Task: estimate the LDA result for In$_2$Ge$_2$ScGaTe$_6$ (space group C2).
Answer: mean density of states in a window of roughly ±0.4 eV centred on E$_F$ 0.323 states/eV per atom

Q: What does BEEF-vdW give for Sr$_2$Mo$_4$SiGe$_3$C$_2$ (space group I4mm)?
A: The mean density of states in a window of roughly ±0.4 eV centred on E$_F$ is 0.503 states/eV per atom and the energy relative to the composition-weighted average of SrMo$_2$Si$_2$C and SrMo$_2$Ge$_2$C in their P4/mmm forms is -0.316 meV/atom.

Task: estimate the LDA result for AgCd$_2$AlO$_4$ (space group I$\bar{4}$2m).
Answer: mean density of states in a window of roughly ±0.4 eV centred on E$_F$ 0.222 states/eV per atom

Task: estimate the PBEsol result for ScSe2 (space group C2/m).
Answer: mean density of states in a window of roughly ±0.4 eV centred on E$_F$ 0.334 states/eV per atom and frequency of the highest optical mode at Γ in the computed cell 270.2 cm⁻¹

Q: What does r2SCAN+rVV10 give for WTiMo2Te8 (tungsten titanium molybdenum telluride) (space group #25) (at 1 GPa)?
A: The mean density of states in a window of roughly ±0.4 eV centred on E$_F$ is 0.411 states/eV per atom.

Task: estimate the TASK result for Ti$_6$HfNb$_2$In$_3$ (space group Cmmm) (+2.4% biaxial strain in the (001) plane).
Answer: mean density of states in a window of roughly ±0.4 eV centred on E$_F$ 1.010 states/eV per atom

Task: estimate the HSE12 result for L10 CdPt.
Answer: mean density of states in a window of roughly ±0.4 eV centred on E$_F$ 0.190 states/eV per atom and frequency of the highest optical mode at Γ in the computed cell 168.7 cm⁻¹

Task: estimate the r2SCAN result for Y2ZrScP2 (space group Immm).
Answer: mean density of states in a window of roughly ±0.4 eV centred on E$_F$ 0.968 states/eV per atom, frequency of the highest optical mode at Γ in the computed cell 280.8 cm⁻¹ and energy relative to the composition-weighted average of YScP and YZrP in their I4/mmm forms 26.66 meV/atom

Task: estimate the WC result for MgCdB$_4$ (space group Pmmm).
Answer: mean density of states in a window of roughly ±0.4 eV centred on E$_F$ 0.213 states/eV per atom

Task: estimate the LDA result for TiZrSb (space group I4/mmm).
Answer: mean density of states in a window of roughly ±0.4 eV centred on E$_F$ 0.960 states/eV per atom

Q: What does PBEsol give for V$_3$Ta$_2$NbC$_6$ (space group P4mm)?
A: The mean density of states in a window of roughly ±0.4 eV centred on E$_F$ is 0.474 states/eV per atom, the G$_H$ is 215.2 GPa, the Hill Young's modulus E$_H$ is 527.1 GPa, the elastic tensor component C$_{11}$ is 614.6 GPa, the elastic tensor component C$_{12}$ is 239.3 GPa and the elastic tensor component C$_{13}$ is 131.1 GPa.

Task: estimate the HISS result for NbWRu6Si4 (niobium tungsten ruthenium silicide) (space group #139) (-1% uniaxial strain along [001]).
Answer: mean density of states in a window of roughly ±0.4 eV centred on E$_F$ 0.326 states/eV per atom

Q: What does r2SCAN give for Ta$_4$Nb$_4$NiPd$_3$ (space group I4mm) (at 3 GPa)?
A: The mean density of states in a window of roughly ±0.4 eV centred on E$_F$ is 0.743 states/eV per atom.

Task: estimate the MS-B86bl result for HfAgGa (space group Amm2).
Answer: mean density of states in a window of roughly ±0.4 eV centred on E$_F$ 0.521 states/eV per atom

Task: estimate the vdW-DF3-opt1 result for Ti$_5$TaN$_6$ (space group P$\bar{3}$m1).
Answer: mean density of states in a window of roughly ±0.4 eV centred on E$_F$ 0.430 states/eV per atom

Q: What does PBEsol+SOC give for CePtIn$_3$ (space group I4mm)?
A: The mean density of states in a window of roughly ±0.4 eV centred on E$_F$ is 1.898 states/eV per atom, the largest single-site spin moment (m$_{max}$) is 0.643 μB and the maximum absolute site-resolved orbital moment m$_{orb}$ is 0.653 μB.

Task: estimate the rVV10 result for SnSO (space group P2$_1$2$_1$2) (on the lattice of PbSO).
Answer: mean density of states in a window of roughly ±0.4 eV centred on E$_F$ 0.124 states/eV per atom

Q: What does rVV10 give for Sn2Pt2S6TeSe (space group Cm) (remark: doubtful: it relaxed to a cell whose proportions differ from the given one's by over 8%)?
A: The mean density of states in a window of roughly ±0.4 eV centred on E$_F$ is 0.195 states/eV per atom and the energy relative to the composition-weighted average of SnPtS$_3$Se and SnPtS$_3$Te in their P3m1 forms is -0.128 meV/atom.

Task: estimate the r2SCAN result for ZrNbRuN$_3$ (space group P6$_3$22).
Answer: mean density of states in a window of roughly ±0.4 eV centred on E$_F$ 0.527 states/eV per atom

Q: What does BEEF-vdW give for Ni$_2$BiPTe$_2$ (space group Pm)?
A: The mean density of states in a window of roughly ±0.4 eV centred on E$_F$ is 0.514 states/eV per atom and the energy relative to the composition-weighted average of NiPTe and NiBiTe in their P3m1 forms is 2.344 meV/atom.

Q: What does r2SCAN give for Sc$_3$Hf$_2$AlRh$_6$ (space group Immm) (-3.6% biaxial strain in the (010) plane, other dimensions held)?
A: The mean density of states in a window of roughly ±0.4 eV centred on E$_F$ is 0.555 states/eV per atom, the energy difference ΔE with respect to the unstrained lattice is 50.74 meV/atom and the mean biaxial stress (tension positive) is -14.79 GPa.

Q: What does r2SCAN+rVV10 give for Ir3Sn2Pb (space group R32)?
A: The mean density of states in a window of roughly ±0.4 eV centred on E$_F$ is 0.424 states/eV per atom.

Q: What does r2SCAN+SOC give for ScZr$_2$N$_3$ (space group C2/m)?
A: The mean density of states in a window of roughly ±0.4 eV centred on E$_F$ is 0.271 states/eV per atom.

Q: What does PBEsol give for Sc2TiPd3 (space group P2/m)?
A: The mean density of states in a window of roughly ±0.4 eV centred on E$_F$ is 0.998 states/eV per atom.

Q: What does LAK give for Ta8ZrNb (space group P-1)?
A: The mean density of states in a window of roughly ±0.4 eV centred on E$_F$ is 1.303 states/eV per atom.

Q: What does r2SCAN+D3(BJ) give for Ba3PtAu2As3 (space group R32)?
A: The mean density of states in a window of roughly ±0.4 eV centred on E$_F$ is 0.233 states/eV per atom and the energy relative to the composition-weighted average of BaAuAs and BaPtAs in their P$\bar{6}$m2 forms is -10.57 meV/atom.

Q: What does rVV10 give for MoWNb$_2$S$_4$Se$_4$ (space group Pmm2)?
A: The mean density of states in a window of roughly ±0.4 eV centred on E$_F$ is 0.514 states/eV per atom and the frequency of the highest optical mode at Γ in the computed cell is 375.9 cm⁻¹.

Q: What does AM05 give for Fe$_3$GaSi$_2$ (space group P6/mmm) (-1.6% biaxial strain in the (0001) plane)?
A: The mean density of states in a window of roughly ±0.4 eV centred on E$_F$ is 0.508 states/eV per atom and the largest single-site spin moment (m$_{max}$) is 1.530 μB.

Q: What does TM give for Mn$_3$MoS$_8$ (space group R$\bar{3}$m)?
A: The mean density of states in a window of roughly ±0.4 eV centred on E$_F$ is 0.475 states/eV per atom, the spin polarisation of the electronic states near the Fermi level is 0.35 % and the largest single-site spin moment (m$_{max}$) is 2.978 μB.

Q: What does AM05 give for PdPt$_3$Ag$_2$Ga$_2$ (space group I4mm)?
A: The mean density of states in a window of roughly ±0.4 eV centred on E$_F$ is 0.260 states/eV per atom.

Q: What does PBEsol give for LuScTi4Co6 (space group I4/mmm)?
A: The mean density of states in a window of roughly ±0.4 eV centred on E$_F$ is 0.939 states/eV per atom, the spin polarisation of the electronic states near the Fermi level is -1.53 % and the largest single-site spin moment (m$_{max}$) is 0.229 μB.

Task: estimate the HISS result for SrPdMnGe$_2$ (space group F222).
Answer: mean density of states in a window of roughly ±0.4 eV centred on E$_F$ 0.312 states/eV per atom, spin polarisation of the electronic states near the Fermi level 17.86 % and largest single-site spin moment (m$_{max}$) 4.451 μB